r2SCAN+rVV10 gives one P atom on freestanding h-BN monolayer with a V_B defect having its 3 rim sites occupied by substitutional O (transition-state structure for through-plane transport) (remark: bonds of the sheet break open) a sheet deformation energy of 6.24 eV and a net spin moment of 1 μ_B.